Simulation summary

DFT-r2SCAN run on ordered Pb2Si0.5Ge2.5 (Cm) finished: average volume per atom = 29.2 Å^3/atom
DFT (LDA) run on K2TeSe3 (Cc) finished: average volume per atom = 30.9 Å^3/atom
MACE-MPA-0 (machine-learned potential) run on AlAuBaGe2 (I4mm) finished: average volume per atom = 23.5 Å^3/atom
DFT-PBEsol run on ordered Sr0.5Ca0.5Se3 (P-4) finished: average volume per atom = 23.6 Å^3/atom
DFT-PBEsol run on BiLiS2 (R-3m) finished: average volume per atom = 27.4 Å^3/atom
DFT-PBEsol run on AlCdRh2 (Fm-3m) finished: average volume per atom = 14.6 Å^3/atom
DFT-PBEsol run on CN2NbW2 (Imm2) finished: average volume per atom = 11.0 Å^3/atom
optB88-vdW run on AsHfY (P4/nmm) finished: average volume per atom = 22.1 Å^3/atom
BEEF-vdW run on Hf2N2Ti (R-3m) finished: average volume per atom = 13.2 Å^3/atom
r2SCAN+SOC run on CuHgLiS4Sn (I-4) finished: average volume per atom = 22.0 Å^3/atom
DFT-r2SCAN run on ordered Sr0.75Ca0.25F2 (Pm-3m) finished: average volume per atom = 15.5 Å^3/atom
DFT-PBEsol run on P2SiZn (P-4m2) finished: average volume per atom = 18.7 Å^3/atom
r2SCAN+SOC run on CaIrSn (P4/nmm), under 4.5 GPa pressure finished: average volume per atom = 21.9 Å^3/atom
r2SCAN+SOC run on Zr4GeC2As (P-6m2) finished: average volume per atom = 16.5 Å^3/atom
DFT-r2SCAN run on Br3I2InTl4 (C2/m) finished: average volume per atom = 39.8 Å^3/atom
DFT-r2SCAN run on RuIr5 (Cmmm), +1% biaxial strain in the (001) plane finished: average volume per atom = 14.3 Å^3/atom
r2SCAN+rVV10 run on BaSrTa2O6 (P4/mmm) finished: average volume per atom = 13.3 Å^3/atom
SevenNet-l3i5 (machine-learned potential) run on AsCaCu (P4/nmm) finished: average volume per atom = 19.6 Å^3/atom
DFT-HSE06 run on CaCuLaPt (P3m1) finished: average volume per atom = 25.7 Å^3/atom
r2SCAN+SOC run on Mg2TaIn (P4/mmm) finished: average volume per atom = 19.4 Å^3/atom
DFT-PBEsol run on PtCu3 (Cmmm) finished: average volume per atom = 12.4 Å^3/atom
DFT-r2SCAN run on SrZnP (C2/m) finished: average volume per atom = 23.6 Å^3/atom
DFT (LDA) run on AlIrRuTa (Pmmm) finished: average volume per atom = 14.4 Å^3/atom
MACE-MPA-0 (machine-learned potential) run on ordered Cd0.5Hg0.5C2N2S2 (I-4) (remark: doubtful: it relaxed to a cell whose proportions differ from the given one's by over 8%) finished: average volume per atom = 22.2 Å^3/atom